Simulation summary

r2SCAN+rVV10 predicts that Ruddlesden-Popper-type Sr2TiO4 with zirconium substituting for 1 of the titanium atoms in 4 formula units (sp. gr. P4/m, zero external stress, indexed on the ideal Ruddlesden-Popper cell, b ≥ a) (remark: this method missed its lab check) has a frequency of the a-polarised soft phonon of 112 1/cm, a soft-mode wavenumber along b of 112 1/cm, a frequency of the c-polarised soft phonon of 219 1/cm, a fraction of the a-axis ionic permittivity due to the soft mode of 0.64, a fraction of the b-axis ionic permittivity due to the soft mode of 0.64 and a c-axis soft-mode contribution normalized to the c-axis ionic dielectric constant of 0.25. r2SCAN+rVV10 predicts that perovskite CaTiO3 with 1 Ti replaced by Sn in a supercell of 8 formula units (stress-free, space group P1, pseudocubic axes a ≤ b ≤ c) (remark: this method missed its lab check; functionals disagree on how polar it is; the cell is polar, so this may be a frozen ferroelectric's response) has a frequency of the a-polarised soft phonon of 74 1/cm, a soft-mode wavenumber along b of 83 1/cm, a frequency of the c-polarised soft phonon of 91 1/cm, a fraction of the a-axis ionic permittivity due to the soft mode of 0.38, a fraction of the b-axis ionic permittivity due to the soft mode of 0.28 and a c-axis soft-mode contribution normalized to the c-axis ionic dielectric constant of 0.20. r2SCAN+rVV10 predicts that TiO2 (anatase, 12 f.u.) with 4 of the Ti sites occupied by Al and 2 of the O sites vacant (lowest-energy config. found, stress = 0, SG C2/c, ideal anatase axes, a ≤ b) (remark: this method missed its lab check) has a frequency of the a-polarised soft phonon of 206 1/cm, a soft-mode wavenumber along b of 321 1/cm, a frequency of the c-polarised soft phonon of 355 1/cm, a fraction of the a-axis ionic permittivity due to the soft mode of 0.22, a fraction of the b-axis ionic permittivity due to the soft mode of 0.34 and a c-axis soft-mode contribution normalized to the c-axis ionic dielectric constant of 0.13. DFT (LDA) predicts that perovskite-structured CaTiO3 with 1 vacancy on the Ca sublattice and 1 on the O sublattice per 8 f.u. (most stable of the arrangements considered, mechanically free, symmetry Pm, pseudocubic a, b, c from shortest to longest) (remark: the same calculation in r2SCAN+rVV10 missed its lab check; functionals give different space groups; the cell is polar, so this may be a frozen ferroelectric's response) has a frequency of the a-polarised soft phonon of 98 1/cm, a soft-mode wavenumber along b of 236 1/cm, a frequency of the c-polarised soft phonon of 65 1/cm, a fraction of the a-axis ionic permittivity due to the soft mode of 0.22, a fraction of the b-axis ionic permittivity due to the soft mode of 0.27 and a c-axis soft-mode contribution normalized to the c-axis ionic dielectric constant of 0.85. r2SCAN+rVV10 predicts that rutile TiO2 with 1 Ti replaced by Ga and 1 by V in a supercell of 8 formula units (lowest-energy config. found, stress = 0, SG P1, ideal rutile axes, a ≤ b) (remark: this method missed its lab check; the cell is polar, so this may be a frozen ferroelectric's response; undoped rutile TiO2 comes out much too soft) has a frequency of the a-polarised soft phonon of 89 1/cm, a soft-mode wavenumber along b of 89 1/cm, a frequency of the c-polarised soft phonon of 200 1/cm, a fraction of the a-axis ionic permittivity due to the soft mode of 0.10, a fraction of the b-axis ionic permittivity due to the soft mode of 0.24 and a c-axis soft-mode contribution normalized to the c-axis ionic dielectric constant of 0.45. DFT (LDA) gives (La, F) co-doped rutile TiO2 with 2 La replacing Ti and 2 F replacing O in 8 formula units (lowest-energy config. found, stress = 0, SG P1, ideal rutile axes, a ≤ b) (remark: the same calculation in r2SCAN+rVV10 missed its lab check; the rutile cell is partly reconstructed; undoped rutile TiO2 comes out much too soft) a frequency of the a-polarised soft phonon of 162 1/cm, a soft-mode wavenumber along b of 224 1/cm, a frequency of the c-polarised soft phonon of 128 1/cm, a fraction of the a-axis ionic permittivity due to the soft mode of 0.07, a fraction of the b-axis ionic permittivity due to the soft mode of 0.18 and a c-axis soft-mode contribution normalized to the c-axis ionic dielectric constant of 0.11. r2SCAN+rVV10 predicts that an anatase-phase TiO2/GeO2 superlattice with (100) interfaces (1 and 1 cation planes in turn, stress-free, space group P21/m, the ideal anatase cell's axes) (remark: this method missed its lab check) has a frequency of the a-polarised soft phonon of 288 1/cm, a soft-mode wavenumber along b of 310 1/cm, a frequency of the c-polarised soft phonon of 460 1/cm, a fraction of the a-axis ionic permittivity due to the soft mode of 0.41, a fraction of the b-axis ionic permittivity due to the soft mode of 0.52 and a c-axis soft-mode contribution normalized to the c-axis ionic dielectric constant of 0.98. DFT-PBEsol predicts that perovskite SrTiO3 with 1 Sr replaced by Ba in a supercell of 4 formula units ((110) film, 0% epitaxial strain, Pm phase, pseudocubic setting a ≤ b) (remark: the same calculation in r2SCAN+rVV10 missed its lab check; for one orientation of the dopants; the cell is polar, so this may be a frozen ferroelectric's response; r2SCAN+rVV10 missed a lab check of how strain shifts anatase's soft mode; omits the quantum motion that keeps real SrTiO3 non-polar) has a frequency of the a-polarised soft phonon of 90 1/cm, a soft-mode wavenumber along b of 90 1/cm, a frequency of the c-polarised soft phonon of 90 1/cm, a fraction of the a-axis ionic permittivity due to the soft mode of 0.10, a fraction of the b-axis ionic permittivity due to the soft mode of 0.10 and a c-axis soft-mode contribution normalized to the c-axis ionic dielectric constant of 0.56. DFT-PBEsol gives rutile TiO2 ((100) film at -2% biaxial strain, space group Pnnm, the ideal rutile cell's axes) (remark: the same calculation in r2SCAN+rVV10 missed its lab check; r2SCAN+rVV10 missed a lab check of how strain shifts anatase's soft mode; undoped rutile TiO2 comes out much too soft) a frequency of the a-polarised soft phonon of 101 1/cm, a soft-mode wavenumber along b of 132 1/cm, a frequency of the c-polarised soft phonon of 128 1/cm, a fraction of the a-axis ionic permittivity due to the soft mode of 0.99, a fraction of the b-axis ionic permittivity due to the soft mode of 0.97 and a c-axis soft-mode contribution normalized to the c-axis ionic dielectric constant of 1. r2SCAN+rVV10 gives rutile TiO2 with 1 Al for Ti and 1 F for O in 8 formula units (lowest arrangement found, (110) film clamped to the lattice of IrO2, space group Cm, the ideal rutile cell's axes a ≤ b) (remark: this method missed its lab check; the cell is polar, so this may be a frozen ferroelectric's response; r2SCAN+rVV10 missed a lab check of how strain shifts anatase's soft mode; undoped rutile TiO2 comes out much too soft) a frequency of the a-polarised soft phonon of 69 1/cm, a soft-mode wavenumber along b of 69 1/cm, a frequency of the c-polarised soft phonon of 183 1/cm, a fraction of the a-axis ionic permittivity due to the soft mode of 0.16, a fraction of the b-axis ionic permittivity due to the soft mode of 0.16 and a c-axis soft-mode contribution normalized to the c-axis ionic dielectric constant of 0.23. DFT (LDA) predicts that (In, Cl) co-doped rutile TiO2 with 1 In replacing Ti and 1 Cl replacing O in 8 formula units (most stable ordering identified (Cm), optimized at zero stress, undistorted rutile axes labeled so that a ≤ b) (remark: the same calculation in r2SCAN+rVV10 missed its lab check; the cell is polar, so this may be a frozen ferroelectric's response; undoped rutile TiO2 comes out much too soft) has a frequency of the a-polarised soft phonon of 37 1/cm, a soft-mode wavenumber along b of 37 1/cm, a frequency of the c-polarised soft phonon of 138 1/cm, a fraction of the a-axis ionic permittivity due to the soft mode of 0.49, a fraction of the b-axis ionic permittivity due to the soft mode of 0.41 and a c-axis soft-mode contribution normalized to the c-axis ionic dielectric constant of 0.21. DFT-PBEsol predicts that rutile TiO2 ((100) film strained 50% of the way to the lattice of RuO2, space group Pnn2, the ideal rutile cell's axes) (remark: the same calculation in r2SCAN+rVV10 missed its lab check; functionals disagree on how polar it is; the cell is polar, so this may be a frozen ferroelectric's response; r2SCAN+rVV10 missed a lab check of how strain shifts anatase's soft mode; undoped rutile TiO2 comes out much too soft) has a frequency of the a-polarised soft phonon of 133 1/cm, a soft-mode wavenumber along b of 140 1/cm, a frequency of the c-polarised soft phonon of 161 1/cm, a fraction of the a-axis ionic permittivity due to the soft mode of 0.97, a fraction of the b-axis ionic permittivity due to the soft mode of 0.97 and a c-axis soft-mode contribution normalized to the c-axis ionic dielectric constant of 0.99. r2SCAN+rVV10 gives rocksalt MgO with 5 Mg replaced by Be in a supercell of 16 formula units (lowest-energy configuration found, zero stress, space group P1, pseudocubic axes with a ≤ b ≤ c) (remark: this method missed its lab check; the rock-salt cell is probably only metastable) a frequency of the a-polarised soft phonon of 420 1/cm, a soft-mode wavenumber along b of 420 1/cm, a frequency of the c-polarised soft phonon of 443 1/cm, a fraction of the a-axis ionic permittivity due to the soft mode of 0.18, a fraction of the b-axis ionic permittivity due to the soft mode of 0.09 and a c-axis soft-mode contribution normalized to the c-axis ionic dielectric constant of 0.13. DFT-PBEsol gives rocksalt MgO with 1 Mg replaced by Be in a supercell of 16 formula units ((111) film at -2% biaxial strain, space group Cm, pseudocubic axes a ≤ b ≤ c) (remark: the same calculation in r2SCAN+rVV10 missed its lab check; r2SCAN+rVV10 missed a lab check of how strain shifts anatase's soft mode) a frequency of the a-polarised soft phonon of 407 1/cm, a soft-mode wavenumber along b of 407 1/cm, a frequency of the c-polarised soft phonon of 369 1/cm, a fraction of the a-axis ionic permittivity due to the soft mode of 0.10, a fraction of the b-axis ionic permittivity due to the soft mode of 0.10 and a c-axis soft-mode contribution normalized to the c-axis ionic dielectric constant of 0.14. DFT (LDA) predicts that Sn-doped rutile TiO2 (2 Sn replacing Ti in 8 formula units) (single SQS, zero stress, space group P1, ideal rutile axes with a ≤ b) (remark: the same calculation in r2SCAN+rVV10 missed its lab check; functionals disagree on how polar it is; the cell is polar, so this may be a frozen ferroelectric's response; undoped rutile TiO2 comes out much too soft) has a frequency of the a-polarised soft phonon of 51 1/cm, a soft-mode wavenumber along b of 47 1/cm, a frequency of the c-polarised soft phonon of 252 1/cm, a fraction of the a-axis ionic permittivity due to the soft mode of 0.19, a fraction of the b-axis ionic permittivity due to the soft mode of 0.27 and a c-axis soft-mode contribution normalized to the c-axis ionic dielectric constant of 0.37. DFT-PBEsol predicts that Ruddlesden-Popper Ba3Zr2O7 ((001) film at 0% biaxial strain, space group Cmcm, the ideal Ruddlesden-Popper cell's axes a ≤ b) (remark: the same calculation in r2SCAN+rVV10 missed its lab check; functionals give different space groups; r2SCAN+rVV10 missed a lab check of how strain shifts anatase's soft mode) has a frequency of the a-polarised soft phonon of 93 1/cm, a soft-mode wavenumber along b of 93 1/cm, a frequency of the c-polarised soft phonon of 125 1/cm, a fraction of the a-axis ionic permittivity due to the soft mode of 0.35, a fraction of the b-axis ionic permittivity due to the soft mode of 0.35 and a c-axis soft-mode contribution normalized to the c-axis ionic dielectric constant of 0.13. r2SCAN+rVV10 predicts that a rutile TiO2 supercell (8 formula units) containing 2 oxygen vacancies and 2 Ca substituting for Ti (lowest arrangement found, stress-free, space group Ima2, the ideal rutile cell's axes a ≤ b) (remark: this method missed its lab check; the rutile cell is probably only metastable; the rutile cell is partly reconstructed; undoped rutile TiO2 comes out much too soft) has a frequency of the a-polarised soft phonon of 264 1/cm, a soft-mode wavenumber along b of 264 1/cm, a frequency of the c-polarised soft phonon of 130 1/cm, a fraction of the a-axis ionic permittivity due to the soft mode of 0.11, a fraction of the b-axis ionic permittivity due to the soft mode of 0.11 and a c-axis soft-mode contribution normalized to the c-axis ionic dielectric constant of 0.36. DFT (LDA) predicts that an anatase cell of 16 TiO2 units with Ga occupying 3 of the Ti sites and 1 of the interstitial sites (most stable configuration found, fully relaxed cell, P1 symmetry, ideal anatase axes with a ≤ b) (remark: the same calculation in r2SCAN+rVV10 missed its lab check) has a frequency of the a-polarised soft phonon of 256 1/cm, a soft-mode wavenumber along b of 242 1/cm, a frequency of the c-polarised soft phonon of 311 1/cm, a fraction of the a-axis ionic permittivity due to the soft mode of 0.37, a fraction of the b-axis ionic permittivity due to the soft mode of 0.17 and a c-axis soft-mode contribution normalized to the c-axis ionic dielectric constant of 0.15. r2SCAN+rVV10 gives perovskite SrTiO3 with 1 Ba for Sr in 4 formula units ((111) film clamped to the lattice of SrRuO3, space group Pm, pseudocubic axes a ≤ b ≤ c) (remark: this method missed its lab check; functionals disagree on how polar it is; for one orientation of the dopants; the cell is polar, so this may be a frozen ferroelectric's response; r2SCAN+rVV10 missed a lab check of how strain shifts anatase's soft mode; omits the quantum motion that keeps real SrTiO3 non-polar) a frequency of the a-polarised soft phonon of 87 1/cm, a soft-mode wavenumber along b of 87 1/cm, a frequency of the c-polarised soft phonon of 87 1/cm, a fraction of the a-axis ionic permittivity due to the soft mode of 0.83, a fraction of the b-axis ionic permittivity due to the soft mode of 0.10 and a c-axis soft-mode contribution normalized to the c-axis ionic dielectric constant of 0.10. DFT (LDA) predicts that perovskite SrTiO3 with 2 Sn for Ti in 8 formula units (one quasi-random cell, stress-free, space group Cmc21, pseudocubic axes a ≤ b ≤ c) (remark: the same calculation in r2SCAN+rVV10 missed its lab check; the cell is polar, so this may be a frozen ferroelectric's response; omits the quantum motion that keeps real SrTiO3 non-polar) has a frequency of the a-polarised soft phonon of 99 1/cm, a soft-mode wavenumber along b of 69 1/cm, a frequency of the c-polarised soft phonon of 69 1/cm, a fraction of the a-axis ionic permittivity due to the soft mode of 0.15, a fraction of the b-axis ionic permittivity due to the soft mode of 0.48 and a c-axis soft-mode contribution normalized to the c-axis ionic dielectric constant of 0.48. DFT (LDA) predicts that rock-salt MgO with 4 Be for Mg in 16 formula units (one quasi-random cell, (111) film at -2% biaxial strain, space group P1, pseudocubic axes a ≤ b ≤ c) (remark: the same calculation in r2SCAN+rVV10 missed its lab check; for one orientation of the dopants; r2SCAN+rVV10 missed a lab check of how strain shifts anatase's soft mode) has a frequency of the a-polarised soft phonon of 421 1/cm, a soft-mode wavenumber along b of 421 1/cm, a frequency of the c-polarised soft phonon of 433 1/cm, a fraction of the a-axis ionic permittivity due to the soft mode of 0.08, a fraction of the b-axis ionic permittivity due to the soft mode of 0.15 and a c-axis soft-mode contribution normalized to the c-axis ionic dielectric constant of 0.15. r2SCAN+rVV10 gives rutile-phase TiO2 containing 1 Be in place of Ti and 1 vacant O site per 12 formula units (lowest-energy config. found, stress = 0, SG P1, ideal rutile axes, a ≤ b) (remark: this method missed its lab check; the cell is polar, so this may be a frozen ferroelectric's response; undoped rutile TiO2 comes out much too soft) a frequency of the a-polarised soft phonon of 81 1/cm, a soft-mode wavenumber along b of 192 1/cm, a frequency of the c-polarised soft phonon of 45 1/cm, a fraction of the a-axis ionic permittivity due to the soft mode of 0.12, a fraction of the b-axis ionic permittivity due to the soft mode of 0.22 and a c-axis soft-mode contribution normalized to the c-axis ionic dielectric constant of 0.23. DFT-PBEsol predicts that anatase TiO2 co-doped with 1 Zn and 1 W on Ti sites per 8 formula units (lowest-energy config. found, stress = 0, SG P-42m, ideal anatase axes, a ≤ b) (remark: the same calculation in r2SCAN+rVV10 missed its lab check) has a frequency of the a-polarised soft phonon of 107 1/cm, a soft-mode wavenumber along b of 107 1/cm, a frequency of the c-polarised soft phonon of 314 1/cm, a fraction of the a-axis ionic permittivity due to the soft mode of 0.13, a fraction of the b-axis ionic permittivity due to the soft mode of 0.13 and a c-axis soft-mode contribution normalized to the c-axis ionic dielectric constant of 0.49. DFT-PBEsol predicts that a (001) superlattice of anatase TiO2 and SiO2 (2 and 2 cation planes in turn, stress-free, space group P21/m, the ideal anatase cell's axes a ≤ b) (remark: the same calculation in r2SCAN+rVV10 missed its lab check) has a frequency of the a-polarised soft phonon of 407 1/cm, a soft-mode wavenumber along b of 415 1/cm, a frequency of the c-polarised soft phonon of 495 1/cm, a fraction of the a-axis ionic permittivity due to the soft mode of 0.22, a fraction of the b-axis ionic permittivity due to the soft mode of 0.48 and a c-axis soft-mode contribution normalized to the c-axis ionic dielectric constant of 0.75.